First-principles data

DFT (r2SCAN) predicts that the sodium scandium bismuth oxide NaScBi<sub>2</sub>O<sub>6</sub> (R3) (+3% biaxial strain in the (0001) plane, other dimensions held) (remark: doubtful) has a static k value of 30.6.

DFT-PBEsol predicts that Pt<sub>2</sub>IBr<sub>3</sub> (P1) (remark: doubtful) has a static k value of 9.6.

r2SCAN+D3(BJ) gives Zn<sub>2</sub>YSbO<sub>6</sub> (R3) a static k value of 18.7.

DFT (r2SCAN) predicts that the aluminum sulfide Al<sub>2</sub>S<sub>3</sub> (Cc) has a static k value of 7.2.

DFT (r2SCAN) gives the cesium barium cadmium selenide Cs<sub>2</sub>BaCd<sub>2</sub>Se<sub>4</sub> (C2/m) (+2.4% uniaxial strain along [100]) a static k value of 10.1.

DFT-PBEsol predicts that Bi<sub>2</sub>GeO<sub>5</sub> (Cmc2<sub>1</sub>) (+1.5% biaxial strain in the (100) plane, other dimensions held) has a static k value of 32.7.

As measured, unstrained NbLaO4 (C2/c) has a static permittivity of 19.3 (ceramic, microwave frequency). DFT-PBEsol gives fergusonite NbLaO<sub>4</sub> (C2/c) (-1.6% uniaxial strain along [001]) a static k value of 23.1.

r2SCAN+D3(BJ)-ATM gives CaBrF (F-43m) a static k value of 27.5.